Simulation summary

1. monoclinic CaBaS₄ in P2/c, no. 13: GGA-PBEsol static dielectric constant 11
2. K3Na3O2S in Cm: GGA-PBEsol (remark: doubtful) static dielectric constant 8